At the DFT (PBE) level, CoFe$_4$(0001) surface (R$\bar{3}$m) (film thickness 8.2 Å) shows an E$_{surf}$ of 2.79 J/m2.

According to DFT (PBEsol), a (001) thin film of nickel diarsenide (ca. 9 Å thick) has a DOS within ~0.2 eV of E$_F$ of 0.487 states/eV per atom.

According to PBE+D3(BJ), a two-dimensional structure of β-hafnium nitride iodide (1-layer-thick film) has an electron affinity (EA) of 4.00 eV.

At the vdW-DF level, SrCa3Mg8 (P3m1) shows a DOS within ~0.4 eV of E$_F$ of 0.693 states/eV per atom.

At the DFT-LDA level, HfBaO$_2$(11$\bar{2}$0) surface (R3m) (film thickness 3.7 Å) (remark: doubtful) shows an E$_{surf}$ of 0.40 J/m2.

At the r2SCAN meta-GGA level, InSc$_2$N$_3$ (P2$_1$/m) (remark: doubtful: it includes the strain energy of another functional's geometry) shows an E$_f$ of -1.41 eV/atom.

At the r2SCAN meta-GGA level, the point defect $\mathrm{N_{O}}$ in disodium molybdate (I4$_1$/amd) (site fraction 1/16) shows a M$_{tot}$ per cell of 1 μ_B.

At the PBE+D3 level, ordered Mg$_{0.6}$Zn$_{0.4}$O(100) surface (C2/m) (film thickness 17.5 Å) shows a calculated E$_g$^dir of 0.286 eV.

In the lab, LiTaO3 (trigonal, R3c) shows a static permittivity of 43 (single crystal). At the DFT (PBEsol) level, ilmenite-type lithium metatantalate (R$\bar{3}$) shows a static ε$_r$ of 20.0.

According to DFT (PBEsol), the point defect $\mathrm{Bi_{Te}}$[0] (next to 3 Ge) in a sheet of GeBi$_2$Te$_4$ (biaxial strain ε$_∥$ = +1%, cell size 28 atoms, pure-element references) has a formation energy of 0.94 eV.

At the HSE06@PBE level, In$_3$P$_2$As(100) surface (I$\bar{4}$m2) (film thickness 4.3 Å) shows a calculated E$_g$^dir of 2.303 eV.

According to vdW-DF-cx, ordered W$_{0.5}$Mo$_{0.5}$Si$_2$(100) surface (Cmmm) (film thickness 11.2 Å) has a DOS within ~0.2 eV of E$_F$ of 0.417 states/eV per atom.

According to rev-vdW-DF2, a two-dimensional structure of molysite (iron trichloride) (1-layer-thick film) (remark: not the ground state) has an electron affinity (EA) of 7.04 eV.

At the EAM (force field) level, the (010) surface of Co2Ag2Al3 (Cm) (5.7 Å film) shows an E$_{surf}$ of 1.32 J/m2.

At the AM05 level, the point defect $\mathrm{Li_{Co}}$[0] (site 1 of 2) in Co$_2$Li (P6$_3$/mmc) (supercell size: 36 atoms) shows a DOS within ~0.4 eV of E$_F$ of 0.993 states/eV per atom, a spin polarization around the Fermi energy of -57.75 %, a M$_{tot}$ per cell of 33.44 μ_B and a maximum spin magnetic moment on a single atom of 1.583 μ_B.

At the DFT-LDA level, the point defect $\mathrm{H_{i}}$[0] in ordered InP$_{0.2}$As$_{0.8}$ (Cm) (30 atoms per supercell, pure elements as reference) (remark: doubtful: it includes the strain energy of another functional's geometry) shows a formation energy of 0.75 eV.

According to DFT-LDA, Ir2Pd2GeSi (P3m1) (remark: doubtful: it includes the strain energy of another functional's geometry) has an E$_f$ of -0.29 eV/atom.

According to r2SCAN meta-GGA, the point defect $\mathrm{Ge_{Zn}}$[0] in kesterite-type ZnCu$_2$GeTe$_4$ (biaxially strained by +0.8% in the (001) plane, cell of 40 atoms) (remark: doubtful: the moment doesn't fit the electron count, so bands are partly filled on this k-mesh) has a calculated electronic gap between occupied and empty levels of 0.000 eV.

At the HSE06 hybrid DFT level, the point defect $\mathrm{P_{Si}}$ (site 2 of 4) in type-VIII clathrate elemental silicon (4.35% P doping) (remark: doubtful) shows a M$_{tot}$ per cell of 0.000 μ_B and a maximum spin magnetic moment on a single atom of 0.000 μ_B.

At the WC level, HfCo$_2$Si$_2$ (I4/mmm) (remark: doubtful: it includes the strain energy of another functional's geometry) shows an E$_f$ of -0.80 eV/atom.

According to r2SCAN meta-GGA, the (110) surface of RhTaO4 (I41md) (7.1 Å film) has a ⟨d$_{NN}$⟩ of 1.922 Å, a film thickness (nucleus to nucleus) of 6.657 Å and a minimum distance between any two atoms of 1.854 Å.

According to DFT (PBEsol), a (110) thin film of GeNiSi (thickness of about 8 Å, with substitution of the outermost Si by Fe) has a DOS within ~0.2 eV of E$_F$ of 0.607 states/eV per atom, a spin polarization around the Fermi energy of -24.34 % and a maximum spin magnetic moment on a single atom of 2.847 μ_B.

At the PET-OMAD-S (machine-learned potential) level, the point defect $\mathrm{V_{Ge}}$[0] in Si$_2$CGe (R3m) (28 atoms per supercell, pure elements as reference) shows a formation energy of -0.78 eV.

At the PBE+D3(BJ) level, WReS$_4$ (Pm) shows a DOS within ~0.2 eV of E$_F$ of 0.441 states/eV per atom.

According to r2SCAN meta-GGA, the point defect $\mathrm{Cd_{In}}$ in MgGaInO$_4$ (R3m) (site fraction 1/4) has a M$_{tot}$ per cell of 1 μ_B and a maximum spin magnetic moment on a single atom of 0.171 μ_B.

At the r2SCAN meta-GGA level, PaSO(110) surface (F$\bar{4}$3m) (film thickness 10.5 Å) shows a ⟨d$_{NN}$⟩ of 2.314 Å, a film thickness (nucleus to nucleus) of 9.807 Å and a minimum distance between any two atoms of 2.106 Å.

According to PBE+D3(BJ), a sheet of PtS2 (P-3m1) (2 layers) has an ionization energy of 5.51 eV.

At the DFT (PBEsol) level, the (10-10) surface of ScIn2Al3N6 (P31m) (9.8 Å film) shows a calculated energy band gap of 1.65 eV.

At the r2SCAN meta-GGA level, a neutral Se vacancy (site 2 of 2) in Zn3S2Se (P3m1) (36-atom cell, from the pure elements) shows a formation energy of 3.73 eV.

At the DFT (PBE) level, In substituting for Sb in Hf6NiSb2 (P31m) (1 in 6) shows a DOS within ~0.4 eV of E$_F$ of 0.721 states/eV per atom.

At the DFT-LDA level, MoAl (P2/m) shows a DOS within ~0.4 eV of E$_F$ of 0.648 states/eV per atom.

At the HSE06 hybrid DFT level, the point defect $\mathrm{V_{S}}$[0] in ordered In$_{0.5}$Ga$_{0.5}$S$_{0.5}$Se$_{0.5}$ (P$\bar{6}$m2) (supercell size: 32 atoms) shows a calculated largest eigenvalue gap in the neighborhood of the Fermi level of 0.960 eV and a calculated electronic gap between occupied and empty levels of 0.960 eV.